a 2-atom Re cluster on Si(100)-(2×1), with one H on each dimer atom, lowest form found, including any reaction with the surface
functional: r2SCAN+rVV10
remark: it reacts with the surface, and a lower structure may well be missing
d_min(Re-Re) in the cluster: 2.27 Å
distance to the nearest surface H atom: 1.65 Å
total Bader charge of the cluster: 0.69 e
net Hirshfeld spin moment of the cluster: 0.0 μB
adhesion energy of the cluster to the support, without cluster relaxation energy (positive = attractive): 8.06 eV

a 2-atom Re cluster on bare GaAs(110), lowest flat-lying form
functional: r2SCAN+rVV10
remark: may include a change of the surface itself; an atom lies within the surface; the flat form isn't level
d_min(Re-Re) in the cluster: 2.21 Å
distance to the nearest surface Ga atom: 2.41 Å
total Bader charge of the cluster: 0.24 e
net Hirshfeld spin moment of the cluster: 0.4 μB
adhesion energy of the cluster to the support, without cluster relaxation energy (positive = attractive): 6.16 eV

2-atom rhenium cluster adsorbed on the α-cristobalite SiO2(101) surface bearing 2.4 trimethylsiloxy and 2.4 OH groups per nm², lowest flat-lying form
functional: r2SCAN+rVV10
remark: may include a change of the surface itself; an atom lies within the surface
d_min(Re-Re) in the cluster: 2.08 Å
distance to the nearest surface O atom: 2.33 Å
total Bader charge of the cluster: 0.17 e
net Hirshfeld spin moment of the cluster: 1.8 μB
adhesion energy of the cluster to the support, without cluster relaxation energy (positive = attractive): 1.00 eV

a 4-atom Re cluster on bare cubic TaN(100), distorted, lowest flat-lying form
functional: DFT (PBEsol)
remark: a soft, vacancy-free slab, unlike the real crystal
d_min(Re-Re) in the cluster: 2.41 Å
distance to the nearest surface N atom: 2.00 Å
total Bader charge of the cluster: -0.19 e
net Hirshfeld spin moment of the cluster: 0.0 μB
adhesion energy of the cluster to the support, without cluster relaxation energy (positive = attractive): 11.89 eV

Re_6 cluster on the clean RuAl(110) surface, lowest heaped or upright form
functional: DFT (PBEsol)
d_min(Re-Re) in the cluster: 2.41 Å
distance to the nearest surface Ru atom: 2.30 Å
total Bader charge of the cluster: -1.21 e
net Hirshfeld spin moment of the cluster: 0.0 μB
adhesion energy of the cluster to the support, without cluster relaxation energy (positive = attractive): 20.33 eV